DFT results

| compound | space group | system | method | substitutional energy [eV] |
|---|---|---|---|---|
| GeSn | P3m1 | P_Ge center (site 2 of 3), 1 of 12 replaced | PBEsol | 0.42 |